Formula & Space group & Case & Functional & Remark & Result & observed \\
\hline
B2 barium monoxide & - & - & GGA-PBEsol & - & calculated minimum direct band gap 1.638 eV & BaO (NaCl type, Fm-3m): smallest direct gap = 3.98 eV (single crystal, 2 K, direct gap at X point) \\
C10H10AuN2Se8 & #2 & - & rVV10 & - & ΔH$_{f}$ 0.11 eV per atom & - \\
Rb$_{2}$KRuF$_{6}$ & #225 & - & TPSS & doubtful: it includes the strain energy of another functional's geometry & ΔH$_{f}$ -2.35 eV per atom & - \\
Zn$_{2}$Pb$_{3}$SnS$_{6}$ & #156 & - & PET-OMAD-S (machine-learned potential) & - & atomic volume 21.6 A^3/atom & - \\
BaPbZn$_{2}$O$_{2}$S$_{2}$ & #156 & - & vdW-DF-cx & - & harmonic mean of the directional hole effective masses 1.157 m_0 & - \\
Mo$_{3}$CrAl$_{2}$C$_{2}$ & #156 & +6.75% shear, axes [1$\bar{1}$00] and [11$\bar{2}$0] & MS-PBEl & - & DOS near E$_{F}$ (about ±0.2 eV) 0.608 states/eV per atom & - \\
In3Al2As3Sb2 & Imm2 & - & mBEEF & - & harmonic mean of the directional hole effective masses 0.119 m_0; median optical transition energy 3.910 eV & - \\
Ca$_{8}$Te$_{3}$SeH$_{8}$ & #12 & - & PET-OMat-S (machine-learned potential) & without LO-TO splitting & top zone-centre optical mode 1012 cm^-1 & - \\
TiSn$_{3}$SSe$_{7}$ & #6 & biaxially strained by -2.4% in the (001) plane & r2SCAN+D3(BJ) & - & calculated energy gap 0.00 eV & - \\
YCrNi$_{6}$ & #123 & - & PET-OMat-S (machine-learned potential) & - & atomic volume 12.6 A^3/atom & - \\
Pb$_{5}$CdSeTe$_{5}$ & #156 & biaxially strained by -2.4% in the (0001) plane, cell otherwise fixed & GFN1-xTB (tight binding) & - & strain-induced change in total energy 18.53 meV atom⁻¹; mean in-plane stress σ$_{∥}$ (positive = tensile) -4.379 GPa & - \\
ordered Zr$_{2}$FePtSb$_{0.5}$As$_{1.5}$ & #5 & biaxially strained by -4.5% in the (100) plane, cell otherwise fixed & r²SCAN & - & calculated energy gap 1.33 eV & - \\
PbTiAs$_{2}$O$_{8}$ & #12 & biaxially strained by +4.5% in the (010) plane, cell otherwise fixed & GGA-PBEsol & - & strain-induced change in total energy 18.29 meV atom⁻¹; mean in-plane stress σ$_{∥}$ (positive = tensile) 4.628 GPa & - \\
Zn4SSe3 & Amm2 & -1% uniaxial strain along [010] & r²SCAN & - & calculated energy gap 1.96 eV & - \\
WCo$_{4}$Pd$_{4}$ & #8 & - & HSE & - & net spin moment 0.76 μB per atom & - \\
AgInSTe & #160 & - & GGA-PBEsol & - & atomic volume 28.6 A^3/atom & - \\